Simulation summary

## (10-10) Mo3Co3Al2 surface in R32, 6.0 Å thick film
optB88-vdW results
remark: doubtful: it includes the strain energy of another functional's geometry
surface energy: 2.4 J/m2

## (11-20) Ti2NbMoC4 surface in R-3m, 7.7 Å thick film
HSE06 results
remark: doubtful: it includes the strain energy of another functional's geometry
surface energy: 3.4 J/m2

## (110) Ru4CuAl5 surface in P4/m, 9.3 Å thick film
SevenNet-0 (machine-learned potential) results
surface energy: 2.4 J/m2

## (010) CoSn4 surface in Ccce, 23.0 Å thick film
LDA results
remark: doubtful: it includes the strain energy of another functional's geometry
surface energy: 0.6 J/m2

## (010) Co2AgCu2Al5 surface in Cm, 4.0 Å thick film
PBEsol results
surface energy: 1.6 J/m2

## (101) CrAl surface in P4/nmm, 10.6 Å thick film
LDA results
remark: doubtful: it includes the strain energy of another functional's geometry
surface energy: 2.7 J/m2

## (010) Rh3Zn2Al surface in Cmmm, 18.9 Å thick film
optB88-vdW results
remark: doubtful: it includes the strain energy of another functional's geometry
surface energy: 2.2 J/m2

## (100) Mg4PdAl surface in I422, 13.4 Å thick film
MACE-MPA-0 (machine-learned potential) results
surface energy: 0.9 J/m2

## (100) YRhBi2 surface in P4/nmm, 4.5 Å thick film
r2SCAN results
surface energy: 0.5 J/m2

## (11-20) HfZrCTe surface in P-3m1, 5.2 Å thick film
MACE-MPA-0 (machine-learned potential) results
surface energy: 1.5 J/m2

## (001) Hf2TiN2 surface in C2/m, 22.5 Å thick film
HSE06 results
remark: doubtful: it includes the strain energy of another functional's geometry
surface energy: 2.5 J/m2

## (100) La2Pd2In surface in P4/mbm, 3.9 Å thick film
PBEsol results
surface energy: 1.2 J/m2

## (100) MgPdGa surface in Pnma, 8.7 Å thick film
LDA results
remark: doubtful: it includes the strain energy of another functional's geometry
surface energy: 1.4 J/m2

## (11-20) Mo2Ru5 surface in R-3m, 5.4 Å thick film
LDA results
remark: doubtful: it includes the strain energy of another functional's geometry
surface energy: 3.3 J/m2

## (101) Co2PtNi2Al5 surface in P4/mmm, 5.5 Å thick film
HSE06 results
remark: doubtful: it includes the strain energy of another functional's geometry
surface energy: 1.9 J/m2

## (10-11) SrMg2As2 surface in P-3m1, 16.9 Å thick film
PBEsol results
surface energy: 0.6 J/m2